Calculated properties

Cu(111)/RuAl(110) interface (fcc/CsCl structure), stacking from bottom to top, 12:5 coincidence cell, strain ≤ 1.9%, close-packed rows rotated by 5° from one crystal to the next | PBEsol + Landauer transport (remark: the same calculation in r2SCAN missed its lab check on sharp joins of pure metals; an idealized interface; its magnetic state is unsure) | specific resistance of one spin channel alone (spin up): 1.96 fΩ m² | specific resistance of one spin channel alone (spin down): 1.96 fΩ m²